LAK on r2SCAN geometries predicts that an O atom (neighbours Ga at 1.81 Å (which has 3 O), Ga at 1.91 Å (4 O), In at 2.22 Å (5 O); 3.14 Å from the defect) at an O vacancy (charge +2; the missing O was bonded to 1 In and 1 Ga; nearest metals In at 2.4 Å, Ga at 2.5 Å, In at 3.0 Å, Ga at 3.3 Å and Zn at 3.3 Å) in low-density a-InGaZnO<sub>4</sub> model with ρ = 4.75 g·cm⁻³ (remark: such values missed their lab check; a learned potential made the glass; includes a lasting rearrangement of the glass) has a ¹⁷O C_Q of 4.62 MHz and a η (EFG) of 0.52.